- thermal ALD of CoSi2 on Co/Si-terminated CoSi2(110) from Co(CO)3(NO), then SiH2Cl2, doses: 10 Pa for 2 s then 100 Pa for 10 s, with 5 s purges: a mean-field microkinetic model on r2SCAN+rVV10//rev-vdW-DF2 (worse than guessing on published processes) (remark: this model missed its lab check; the model has no sink for the precursor's carbon, so any that stays limits growth; some by-products' volatility is assumed; saturation is unsure, as dense layers rebuild the surface; no growth of CoSi2, with solid Si3N4 favoured; that may be false, as this functional puts deposition too far uphill) net growth per cycle (GPC) of Co at 100 °C 0.00 atoms/nm², net growth per cycle (GPC) of Si at 100 °C 0.00 atoms/nm², net growth per cycle (GPC) of Co at 200 °C 0.00 atoms/nm², net growth per cycle (GPC) of Si at 200 °C 0.00 atoms/nm², net growth per cycle (GPC) of Co at 300 °C 0.00 atoms/nm², net growth per cycle (GPC) of Si at 300 °C 0.00 atoms/nm²
- COOH* → COH* + O* on Rh(100): r2SCAN+rVV10//rev-vdW-DF2 (remark: the same calculation in rev-vdW-DF2 missed its lab check) barrier height from the adsorbed reactant to the transition state 1.13 eV
- (111)-oriented TiN with one NH on every N site of the next growth layer, Xe atom (no bond to the surface) of reacted XeF2 (split into Xe (with no bond to the surface) and 2 × F (on Ti)), surface coverage 1.08 nm⁻²: RPBE ΔSCF on r2SCAN+rVV10 geometries (remark: its lab check passed, but had no case like this; an idealized termination; other products may be lower; the hole is probably overscreened in this small cell) Xe 3d5/2 BE (vs. E_F, one-point calibration to experiment) 671.73 eV
- rutile GeO2 [P42/mnm], Rh on Ge's site, net spin 1 μB at charge 0 and 0 μB at charge -1: DFT-HSE06 E(0/−) - E_VBM 1.92 eV, E_CBM - E(0/−) 1.85 eV
- gaseous MnEt(CO)5, name: pentacarbonyl(ethyl)manganese: ωB97X-D3(BJ) Hirshfeld partial charge on manganese -0.04 e, Hirshfeld (stockholder) charge of the coordinated ethyl group -0.12 e, min. signed Hirshfeld charge on one CO ligand -0.01 e, most positive Hirshfeld charge on a single CO ligand 0.04 e
- near-interfacial V_O defect with one F atom added, a-HfO2 on a-InGa3Zn2O8, in the amorphous HfO2, 2.0 Å away from interface 1: DFT-r2SCAN (remark: one site in one model; includes a wider rearrangement of the stack; a lower state of another sort isn't counted; a lower structure may be missing; not checked against measurements) energy to release F to an interstitial site 4.0 Å into amorphous HfO2, Fermi level at the VBM of amorphous InGa3Zn2O8 0.46 eV
- Al(CH3)2ClF* splitting into Al(CH3)ClF* and CH3* on the (110) facet of D0₂₃-ZrAl3, Al-terminated: harmonic transition-state theory on optB88-vdW//rev-vdW-DF2 (remark: the same calculation in rev-vdW-DF2 missed its lab check on barriers) log10 of the forward rate constant in s⁻¹ at 200 °C 1.4, log10 of the forward rate constant in s⁻¹ at 300 °C 3.2, log10 of the forward rate constant in s⁻¹ at 400 °C 4.4, log10 of the site-normalized backward rate constant in s⁻¹ at unit coverages, 300 °C 2.2
- amorphous InGaZnO4, Ga atom (bonded to 4 O; to 5 O without the defect; 3.23 Å from the defect) at an O vacancy with one H 2.2 Å away (charge -1; as H on metal; the missing O was bonded to 1 Ga and 2 Zn; the metals nearest to the vacant site are Zn at 1.6 Å, Ga at 1.7 Å, Zn at 1.7 Å, Zn at 2.7 Å and Zn at 3.3 Å): HSE06 on r2SCAN geometries (remark: such values missed their lab check; a learned potential made the glass; it may ionize in a larger cell; metals trap two of the electrons, and in HSE06 such forms are almost never as stable as charge +1) ⁷¹Ga quadrupole coupling constant (C_Q) -12.9 MHz
- layered hexagonal (held flat) ZnO with Co on 4.17% of the cation sites, stress-free, one quasi-random Zn46Co2O48 cell: DFT (LDA) (remark: not checked against measurements; a structure has almost no gap, so the k-mesh may be too coarse) energy relative to the wurtzite phase 123.2 meV per formula unit
- gas-phase reaction Hf(CH3O)3Cp + Si(OH)(CH3)(OSiH3)2 → Hf(OSi(CH3)(OSiH3)2)(CH3O)2Cp + CH3OH, second reactant: a molecular model of a silanol beside a methyl; surface modeled: a low-k organosilicate: ωB97X-D3(BJ) entropy of reaction at 298 K and 1 bar -55.9 J/(mol K)
- freestanding Hf0.5Zr0.5O2 membrane with (110) faces and 7 cation layers, derived from the tetragonal P42/nmc polymorph, indices defined for lattice constants 3.6, 3.6, 5.2 Å, hafnium and zirconium occupying alternate planes, nothing adsorbed: one-shot HSE06 on r2SCAN+rVV10 orbitals and geometries (remark: not checked against measurements; the film left that phase as it relaxed, and what it became depends on the search) slab energy in excess of the bulk crystal divided by the total area of both surfaces 1.001 J/m2
- bare m-ZrO2(-111) surface, N atom (bonded to 2 C and Zr, and to Zr of the surface; one of 2 alike) of intact adsorbed Zr(NEtMe)4, surface coverage 0.75 nm⁻²: PBEsol ΔSCF on r2SCAN+rVV10 geometries (remark: its lab check passed, but had no case like this) N 1s core ionization energy (relative to the vacuum level of the surface with no adsorbate, calibrated using one experimental peak) 402.68 eV